1. Ba3O5Ti [I4/mcm, #140]: r2SCAN meta-GGA B/G ratio 1.98, P-wave velocity VP 4.73 km/s, vt 2.60 km/s, mean sound velocity vm 2.90 km/s, Debye characteristic temperature 331 K, minimum phonon thermal conductivity 0.81 W/mK
2. F2OV [P2, #3]: r2SCAN+U Neel temperature 13 K, mean-field ordering temperature 23 K, Weiss constant θ -7.4 K, energy span of the magnon dispersion 17 meV, fastest spin-wave speed 3.6 km/s, magnon velocity (minimum) 1.0 km/s
3. Ca2N3V [Cmce, #64]: r2SCAN meta-GGA computed direct gap Eg^dir 1.74 eV
4. Co5La12Pd [C2/m, #12]: r2SCAN+rVV10 electric field gradient Vzz at Pd -1.55 ×10²¹ V/m², EFG asymmetry parameter η at the Pd site 0.12, magnitude of e²qQ/h at the Pd site 24.8 MHz, highest pure quadrupole resonance frequency of palladium 7.42 MHz
5. C18H14FNO3S [P-1]: r2SCAN+rVV10 dNN(H–N) 1.02 angstrom, dNN(C–H) 1.08 angstrom, dNN(C–F) 1.34 angstrom, dNN(C–O) 1.37 angstrom, dNN(C–C) 1.38 angstrom, dNN(O–S) 1.43 angstrom
6. Fe2P3Se [Pm]: r2SCAN meta-GGA (remark: metallic, and in good metals electrons carry most of the heat) B/G ratio 1.17, P-wave velocity VP 7.49 km/s, vt 4.73 km/s, mean sound velocity vm 5.20 km/s, Debye characteristic temperature 647 K, minimum phonon thermal conductivity 1.6 W/mK
7. AlCa3P3 [Cmce, #64]: r2SCAN shifted to the HSE06 gap computed E_onset − Eg 0.38 eV, absorption threshold for vertical transitions at α = 10 μm⁻¹ 2.69 eV, absorption coefficient at 589 nm from direct transitions 0.30 per μm, ideal solar cell efficiency for a 0.5 μm thick absorber with direct absorption only 15.7 %
8. CsTe2Y [R-3m, #166]: r2SCAN+rVV10 me* (∥ ab) 0.42 m_0, me*[001] 0.61 m_0
9. InMg2Y [F-43m, #216]: r2SCAN meta-GGA absorptive part of the interband relative permittivity at 0.5 eV 77, absorptive part of the interband relative permittivity at 0.75 eV 90, absorptive part of the interband relative permittivity at 1 eV 37, absorptive part of the interband relative permittivity at 1.25 eV 15, absorptive part of the interband relative permittivity at 1.5 eV 14, absorptive part of the interband relative permittivity at 2 eV 31
10. Au2O16S4Sr [Fddd, #70]: r2SCAN shifted to the HSE06 gap refractive index along the a axis at 589 nm 1.89, index of refraction along b at a wavelength of 589 nm 1.95, nc(589 nm) 1.63
11. BaIrAuSb2 [P4/nmm]: r2SCAN+rVV10 mean Bader atomic volume of barium 25.0 Å^3, mean Bader atomic volume of iridium 24.9 Å^3, mean Bader atomic volume of gold 24.8 Å^3, mean Bader atomic volume of antimony 23.5 Å^3
12. PdRh3Ti8 [P4/mmm, #123]: r2SCAN meta-GGA σ_abs/V for a small spherical nanoparticle in water at λ = 400–700 nm 13 μm²/μm³, σ_abs/V for a small spherical nanoparticle in water at λ = 700–1350 nm 3.9 μm²/μm³